Calculated properties

r2SCAN predicts that FeAlO4 (space group I41md) has a near-Fermi-level density of states (DOS, window half-width ≈ 0.4 eV) of 0.120 states/eV per atom and a maximum local spin moment of 2.271 μB.
HSE06 gives BaSrCaFeSe6 (space group P4_2/mmc) a near-Fermi-level density of states (DOS, window half-width ≈ 0.4 eV) of 0.457 states/eV per atom, a spin polarization near the Fermi level of 1.33 % and a maximum local spin moment of 2.314 μB.
r2SCAN gives Nb3WTi2C6 (space group C2/m) a near-Fermi-level density of states (DOS, window half-width ≈ 0.4 eV) of 0.334 states/eV per atom.
PBEsol predicts that SnGeSi7C3 (space group Cm) (-4.5% equibiaxial strain in (001), other strain components zero) has a near-Fermi-level density of states (DOS, window half-width ≈ 0.4 eV) of 0.225 states/eV per atom, an energy relative to the unstrained structure of 54.21 meV per atom and an avg. in-plane stress (+ = tension) of -13.27 GPa.
rev-vdW-DF2 predicts that Zr4NiPd3Sn4 (space group Fmm2) has a near-Fermi-level density of states (DOS, window half-width ≈ 0.4 eV) of 0.865 states/eV per atom.
optB86b-vdW predicts that Pd6PtGe4 (space group P3m1) has a near-Fermi-level density of states (DOS, window half-width ≈ 0.4 eV) of 0.349 states/eV per atom.
MS2 gives MnSnS4 (space group P2/m) (FM spin arrangement) a near-Fermi-level density of states (DOS, window half-width ≈ 0.4 eV) of 0.100 states/eV per atom, a spin polarization near the Fermi level of 0.81 % and a maximum local spin moment of 2.974 μB.
PBEsol predicts that Au8Zn2Mg (space group C2/m) (cell parameters taken from Au8Zn2Ga) has a near-Fermi-level density of states (DOS, window half-width ≈ 0.4 eV) of 0.260 states/eV per atom.
optPBE-vdW predicts that MnCoNi14 (space group Amm2) has a near-Fermi-level density of states (DOS, window half-width ≈ 0.4 eV) of 1.481 states/eV per atom, a spin polarization near the Fermi level of -50.66 % and a maximum local spin moment of 3.076 μB.
PBEsol predicts that ZnCu2Al2S6 (space group P1) has a near-Fermi-level density of states (DOS, window half-width ≈ 0.4 eV) of 0.470 states/eV per atom.
PBEsol gives HfNb2Pd15Si3 (space group Cmmm) (+0.8% uniaxial strain along [010]) a near-Fermi-level density of states (DOS, window half-width ≈ 0.4 eV) of 0.624 states/eV per atom, an energy relative to the unstrained structure of 0.567 meV per atom and a uniaxial normal stress (compression negative) of 1.579 GPa.
r²SCAN+rVV10 predicts that CuGa4MnSe8 (space group R3m) (on the lattice of CuIn4MnSe8) has a near-Fermi-level density of states (DOS, window half-width ≈ 0.4 eV) of 0.203 states/eV per atom, a spin polarization near the Fermi level of 71.18 % and a maximum local spin moment of 4.261 μB.
r²SCAN+rVV10 gives Ni5CuIn9 (space group P31m) a near-Fermi-level density of states (DOS, window half-width ≈ 0.4 eV) of 0.284 states/eV per atom.
OFR2 gives Mg7FeO8 (space group P4/mmm) a near-Fermi-level density of states (DOS, window half-width ≈ 0.4 eV) of 0.168 states/eV per atom, a spin polarization near the Fermi level of -91.78 % and a maximum local spin moment of 3.542 μB.
mBEEF gives WSi2 (space group Pnma) (+1.6% equibiaxial strain in (001), other strain components zero) a near-Fermi-level density of states (DOS, window half-width ≈ 0.4 eV) of 0.099 states/eV per atom.
rSCAN gives CdGeTeO6 (space group P-31m) a near-Fermi-level density of states (DOS, window half-width ≈ 0.4 eV) of 0.560 states/eV per atom.
TM gives Mg2Pd5Ag3Au2 (space group Cm) (at a pressure of 5 GPa) a near-Fermi-level density of states (DOS, window half-width ≈ 0.4 eV) of 0.358 states/eV per atom.
HSE06 predicts that ordered NbSn1.5Ge0.5 (space group Fdd2) (-1.2% [001] uniaxial strain) has a near-Fermi-level density of states (DOS, window half-width ≈ 0.4 eV) of 0.404 states/eV per atom.
PBEsol predicts that SnCd3Se4 (space group Fmmm) has a near-Fermi-level density of states (DOS, window half-width ≈ 0.4 eV) of 0.169 states/eV per atom.
r2SCAN gives ZnIrBr6 (space group P3) a near-Fermi-level density of states (DOS, window half-width ≈ 0.4 eV) of 0.629 states/eV per atom.
PBEsol predicts that Sr2VNbO6 (space group C2/m) (no spin) has a near-Fermi-level density of states (DOS, window half-width ≈ 0.4 eV) of 0.359 states/eV per atom.
LDA gives Ge4Si5C3 (space group P3m1) a near-Fermi-level density of states (DOS, window half-width ≈ 0.4 eV) of 0.133 states/eV per atom.
mBEEF gives Mo4CrW5Co2 (space group C2/m) a near-Fermi-level density of states (DOS, window half-width ≈ 0.4 eV) of 1.171 states/eV per atom.
r2SCAN predicts that CaFeNiSi2 (space group C2) has a near-Fermi-level density of states (DOS, window half-width ≈ 0.4 eV) of 0.540 states/eV per atom and a ΔE vs. I-4m2 order of 5.493 meV per atom.
rMS-RPBEl gives PdCrO4 (space group Cmmm) (↑↑↓ spin order) a near-Fermi-level density of states (DOS, window half-width ≈ 0.4 eV) of 0.249 states/eV per atom, a spin polarization near the Fermi level of 30.44 % and a maximum local spin moment of 1.827 μB.
PBEsol gives IrPd5Ni6 (space group Pmm2) a near-Fermi-level density of states (DOS, window half-width ≈ 0.4 eV) of 1.646 states/eV per atom, a spin polarization near the Fermi level of -43.54 % and a maximum local spin moment of 0.803 μB.
r2SCAN predicts that PdCo2PtGe2 (space group Amm2) (at 1.5 GPa) has a near-Fermi-level density of states (DOS, window half-width ≈ 0.4 eV) of 0.435 states/eV per atom and a maximum local spin moment of 1.724 μB.
LDA predicts that L10 PtMn (+2.25% [100] uniaxial strain) (remark: doubtful: the run may have ended in a false, metastable or unconverged electronic or spin state) has a near-Fermi-level density of states (DOS, window half-width ≈ 0.4 eV) of 0.749 states/eV per atom and a maximum local spin moment of 3.281 μB. Experimentally, unstrained PtMn (tetragonal, P4/mmm) has an ordered moment of 4.3 μB (for Mn, 290 K).
optB88-vdW predicts that C24H12Cl4N4O2S8 (space group P-1) (at 1 GPa) has a near-Fermi-level density of states (DOS, window half-width ≈ 0.4 eV) of 0.075 states/eV per atom.
MGGAC gives Ta2TiGe3C6 (space group P3m1) a near-Fermi-level density of states (DOS, window half-width ≈ 0.4 eV) of 0.282 states/eV per atom.
BEEF-vdW predicts that Ba6NiCu (space group P-31c) has a near-Fermi-level density of states (DOS, window half-width ≈ 0.4 eV) of 1.019 states/eV per atom.
AM05 predicts that CrV2MoN4 (space group P-3m1) (P-3m1 order with 9% unlike pairs) has a near-Fermi-level density of states (DOS, window half-width ≈ 0.4 eV) of 0.465 states/eV per atom.